First-principles data

| Crystal | Space group | System | Functional | Remark | CBM depth below vacuum [eV] |
|---|---|---|---|---|---|
| HfZrTi₂O₈ | Imm2, No. 44 | (010) surface, 10.1 Å thick | r²SCAN | - | 5.25 |
| Ga₃P₂As | Imm2, No. 44 | (010) surface, 17.8 Å thick | SCAN | - | 4.16 |
| CdInAlO₄ | R3m, No. 160 | (112̄0) surface, 6.7 Å thick | PBE+D3 | - | 4.77 |
| Ge₂CO₂ | I4̄m2, No. 119 | freestanding sheet, 5 monolayers | PBE+D3(BJ) | - | 6.03 |
| TiGeO₄ | Cmmm, No. 65 | (010) surface, 16.3 Å thick | vdW-DF-cx | - | 6.63 |
| LiSbSe₂ | - | Se-site S (6-fold site) in a sheet, 1 in every 16 substituted | PBE | - | 4.33 |
| Ga₅P₄As | R3m, No. 160 | (112̄0) surface, 5.8 Å thick | PBE+D3 | - | 4.88 |
| 3C-SiC | F4̄3m, No. 216 | (110) surface, 7.8-Å-thick slab passivated with hydrogen | PBE0@PBE | - | 2.39 |
| HfNF | Pmn2₁, No. 31 | (100) surface, 8.3 Å thick | PBEsol | - | 2.44 |
| BiSbTe₃ | R3m, No. 160 | freestanding sheet, 3 monolayers | RPBE+D3 | doubtful | 4.03 |
| InAl₂N₃ | - | (112̄0) thin film, around 10 Å in thickness, indices relative to the ordered structure's axes, outermost In exchanged for Y | PBE | - | 2.55 |
| MgPb₃O₄ | I4mm, No. 107 | freestanding sheet, 2 monolayers | LDA | doubtful | 2.27 |
| PbF₄ | I4/mmm, No. 139 | freestanding sheet, 2 monolayers | HSE06@PBE | - | 7.90 |
| NaAlSSe | R3m, No. 160 | (112̄0) surface, 12.6 Å thick | LDA | - | 3.22 |
| SrTe | - | (110) film, about 9 Å thick, with Pb for the outermost Sr | r²SCAN | - | 4.09 |
| AlInO3 | P63/mmc | (10-10) surface, 5.7 Å film | PBE | - | 4.56 |